Within r2SCAN meta-GGA, an O atom (bonded to 3 Ga; 2.66 Å from the defect) (the higher in coupling of 2 such) at an O vacancy holding two H (charge 0; as two H on metals; the missing O was bonded to 3 Ga; nearest metals Ga at 1.7 Å, Ga at 1.9 Å, Ga at 2.3 Å, Ga at 3.3 Å and Ga at 3.4 Å) in a-Ga-Zn-O (cation ratio Ga:Zn = 5:1) (remark: such values missed their lab check; a learned potential made the glass) is found to have a ¹⁷O quadrupolar coupling constant C_Q of 6.20 MHz and a quadrupole asymmetry parameter η of 0.46.